Calculated properties

According to r²SCAN, WMoRu2 [Cmmm] (on the lattice of WMoPt2) has a mean distance to the closest neighbouring atom of 2.712 angstrom and an average of the 12 shortest interatomic distances from the Ru site of 2.784 angstrom.
According to SOGGA11, Mo₃VN₄ [No. 187] has a density of states within about 0.2 eV of the Fermi energy of 0.369 states/eV per atom.
At the PET-OMat-S (machine-learned potential) level, NiCrSe₂ [No. 162] (remark: not the ground state) shows an elastic stiffness c44 of 28.79 GPa, a Poisson's ratio ν_H in the Hill approximation of 0.352, a longitudinal sound speed in the polycrystalline material of 4.301 km s⁻¹, an aggregate shear-wave velocity V_S of 2.054 km s⁻¹ and a Debye temperature from elastic constants of 267.8 K.
At the HSE06 level, Zn2SnSe4 [I-4] shows a theoretical band gap E_g of 1.80 eV.